Formula & Space group & Case & Functional & Remark & Result & measured \\
\hline
monoclinic SiGe$_{3}$O$_{8}$ & C2/m, no. 12 & - & r2SCAN+SOC & - & computed min. direct gap 3.217 eV & - \\
LiPbSb & F-43m & - & vdW-DF3-opt2 & - & softest optical mode frequency at q = 0 (negative if unstable) 100.6 cm⁻¹ & - \\
rhombohedral WTe$_{2}$ & R3m, no. 160 & - & r2SCAN+rVV10 & - & Γ-point frequency of the computational cell's topmost phonon branch 244.3 cm⁻¹ & - \\
trigonal LaAuZnSb$_{2}$ & P3m1, no. 156 & - & r2SCAN0 & - & computed min. direct gap 1.011 eV & - \\
tetragonal LaIr$_{5}$Al$_{2}$ & I4/mmm, no. 139 & - & DFT-r2SCAN & - & enthalpy of formation -0.57 eV/atom & - \\
tetragonal TiMoCN & I-4m2, no. 119 & on the lattice of TiNbCN & DFT-PBEsol & - & near-Fermi-level density of states (DOS, window half-width ≈ 0.2 eV) 0.599 states/eV per atom & - \\
monoclinic ZnTe & C2/m, no. 12 & - & HSE06+D3(BJ) & - & computed bandgap 1.52 eV & ZnTe (F-43m): band gap 2.2 eV (approximate) \\
NiAs-type TiAs & - & - & DFT-r2SCAN & - & ρλ perpendicular to the c-axis 17.84 10⁻¹⁶ Ω m²; ρ × λ parallel to the c axis 9.020 10⁻¹⁶ Ω m² & - \\
cubic RhAu$_{3}$ & Pm-3m, no. 221 & - & PET-OMAD-S (machine-learned potential) & - & Hill shear modulus 30.59 GPa; Young's modulus (Voigt–Reuss–Hill average) 87.05 GPa; Γ-point frequency of the computational cell's topmost phonon branch 178.0 cm⁻¹; mixing enthalpy (reference states: Au and Rh, both in space group Fm-3m) 155.3 meV atom⁻¹; ν$_{H}$ 0.423; polycrystalline longitudinal elastic wave velocity v$_{l}$ 3.563 km/s & - \\
orthorhombic MgZnS$_{2}$ & Pmc2$_{1}$, no. 26 & - & DFT-PBEsol & - & ε$_{s}$ 7.8 & - \\
PbSnSe2 & P4/mmm & - & DFT-HSE06 & - & average volume per atom 28.3 Å³/atom & - \\
tetragonal Ag$_{2}$ZnSnS$_{4}$ & I-4, no. 82 & at 2 GPa & LC-ωPBE & - & computed min. direct gap 6.795 eV & - \\
trigonal TiMoP$_{2}$ & P-3m1, no. 164 & - & DFT-r2SCAN & - & ρλ perpendicular to the c-axis 15.40 10⁻¹⁶ Ω m²; ρ × λ parallel to the c axis 21.46 10⁻¹⁶ Ω m² & - \\
hexagonal In$_{2}$TeSeH$_{2}$ & P-6m2, no. 187 & - & HISS & - & computed bandgap 0.00 eV & - \\
tetragonal RhIn$_{6}$ & P4/mmm, no. 123 & - & BEEF-vdW & - & computed bandgap 0.00 eV & - \\
hexagonal LaZrSi$_{3}$ & P6$_{3}$/mmc, no. 194 & on the lattice of LaTaSi3 & DFT-HSE06 & - & near-Fermi-level density of states (DOS, window half-width ≈ 0.2 eV) 0.192 states/eV per atom & - \\
rhombohedral CaHfO$_{3}$ & R3c, no. 161 & - & DFT-HSE06 & doubtful: it includes the strain energy of another functional's geometry & enthalpy of formation -3.45 eV/atom & CaHfO3 (Pnma): formation enthalpy -433 kcal/mol (298 K) \\
triclinic Ga$_{2}$Al$_{2}$S$_{2}$Te$_{3}$Se & P1, no. 1 & - & DFT-PBEsol & - & enthalpy of formation -0.54 eV/atom & - \\
rhombohedral BaSc$_{2}$HfO$_{6}$ & R3, no. 146 & - & DFT-PBEsol & - & compression modulus 147 GPa & - \\
B5N2PAs2 & R3m & - & DFT-HSE06 & doubtful & computed bandgap 0.49 eV & - \\
cubic B$_{4}$AsP$_{3}$ & P-43m, no. 215 & - & DFT-PBEsol & doubtful & ε$_{s}$ 9.7 & - \\
omega-Nb & P6/mmm, no. 191 & +3% uniaxial strain along [1-100] & PET-OMAD-S (machine-learned potential) & without LO-TO splitting & maximum zone-center phonon frequency (no LO-TO splitting) 175 cm⁻¹ & - \\
LaCu2Ga & R-3m & - & RPA@r2SCAN & - & enthalpy of formation -0.33 eV/atom & - \\
trigonal Ti$_{2}$ZrS$_{4}$Se$_{2}$ & P3m1, no. 156 & - & rVV10 & - & compression modulus 39 GPa & - \\